- fluorite CoSi$_{2}$ Σ11 (113)[1-10] symmetric tilt boundary with P replacing Co, solute coverage of 1.07 nm⁻²: RPBE (remark: not checked against measurements) segregation energy relative to the equivalent site in bulk CoSi$_{2}$ (negative if bound), most stable site -0.38 eV